BaFe(AsO4)2 in C2/m was studied in r²SCAN+U, where its V_zz(Ba) equals -15.8 ×10²¹ V/m², its (V_xx − V_yy)/V_zz at the Ba site equals 0.21, its magnitude of the Ba quadrupole coupling constant equals 90.0 MHz, its highest Ba NQR frequency equals 45.3 MHz, its V_zz(Fe) equals 1.40 ×10²¹ V/m² and its (V_xx − V_yy)/V_zz at the Fe site equals 0.11.
Within r²SCAN, Sc2Au2Ga in P4/mbm is found to have a V_zz(Sc) of 3.06 ×10²¹ V/m², a (V_xx − V_yy)/V_zz at the Sc site of 0.82, a magnitude of the Sc quadrupole coupling constant of 16.3 MHz, a highest Sc NQR frequency of 3.24 MHz, a V_zz(Ga) of 4.45 ×10²¹ V/m² and a (V_xx − V_yy)/V_zz at the Ga site of 0.00.
Mo2CrGa in Ama2 was studied in r²SCAN, where its V_zz(Cr) equals 1.70 ×10²¹ V/m², its (V_xx − V_yy)/V_zz at the Cr site equals 0.80, its magnitude of the Cr quadrupole coupling constant equals 6.17 MHz, its highest Cr NQR frequency equals 3.40 MHz, its V_zz(Ga) equals -1.49 ×10²¹ V/m² and its (V_xx − V_yy)/V_zz at the Ga site equals 0.24.
Rb2MgZnBi2 in Ibam was studied in r²SCAN+rVV10, where its V_zz(Bi) equals -15.0 ×10²¹ V/m², its (V_xx − V_yy)/V_zz at the Bi site equals 0.64, its magnitude of the Bi quadrupole coupling constant equals 153 MHz and its highest Bi NQR frequency equals 24.6 MHz.
Sc4Mg3Co2 in P2/m was studied in r²SCAN, where its V_zz(Co) equals 3.01 ×10²¹ V/m², its (V_xx − V_yy)/V_zz at the Co site equals 0.97, its magnitude of the Co quadrupole coupling constant equals 30.6 MHz and its highest Co NQR frequency equals 5.89 MHz.
Within r²SCAN+rVV10, C6H6NNaO3S in P2_1/c is found to have a V_zz(Na) of -0.81 ×10²¹ V/m², a (V_xx − V_yy)/V_zz at the Na site of 0.58, a magnitude of the Na quadrupole coupling constant of 2.03 MHz, a highest Na NQR frequency of 1.07 MHz, a V_zz(N) of -8.05 ×10²¹ V/m² and a (V_xx − V_yy)/V_zz at the N site of 0.34.
Rh2AuZn3 in P4/mmm was studied in r²SCAN, where its V_zz(Rh) equals 0.33 ×10²¹ V/m² and its (V_xx − V_yy)/V_zz at the Rh site equals 0.00.
MgNi2Si in Pnma was studied in r²SCAN, where its V_zz(Mg) equals 0.58 ×10²¹ V/m², its (V_xx − V_yy)/V_zz at the Mg site equals 0.83, its magnitude of the Mg quadrupole coupling constant equals 2.78 MHz, its highest Mg NQR frequency equals 0.757 MHz, its V_zz(Ni) equals -2.00 ×10²¹ V/m² and its (V_xx − V_yy)/V_zz at the Ni site equals 0.28.
BaSrPb2Br8 in Pmmm was studied in r²SCAN+rVV10, where its V_zz(Ba) equals 1.10 ×10²¹ V/m², its (V_xx − V_yy)/V_zz at the Ba site equals 0.86, its magnitude of the Ba quadrupole coupling constant equals 6.30 MHz, its highest Ba NQR frequency equals 3.52 MHz, its V_zz(Sr) equals 0.89 ×10²¹ V/m² and its (V_xx − V_yy)/V_zz at the Sr site equals 0.39.
TmWC2 in Pnma was studied in r²SCAN, where its V_zz(W) equals 20.8 ×10²¹ V/m² and its (V_xx − V_yy)/V_zz at the W site equals 0.37.
NbNiAu in P-6m2 was studied in r²SCAN, where its V_zz(Nb) equals 2.87 ×10²¹ V/m², its (V_xx − V_yy)/V_zz at the Nb site equals 0.00, its magnitude of the Nb quadrupole coupling constant equals 22.2 MHz, its highest Nb NQR frequency equals 3.71 MHz, its V_zz(Ni) equals 2.59 ×10²¹ V/m² and its (V_xx − V_yy)/V_zz at the Ni site equals 0.00.
Within r²SCAN, Y3Ag2In3 in P-62m is found to have a V_zz(Y) of -4.04 ×10²¹ V/m², a (V_xx − V_yy)/V_zz at the Y site of 0.87, a V_zz(Ag) of 2.69 ×10²¹ V/m², a (V_xx − V_yy)/V_zz at the Ag site of 0.00, a V_zz(In) of -10.0 ×10²¹ V/m² and a (V_xx − V_yy)/V_zz at the In site of 0.12.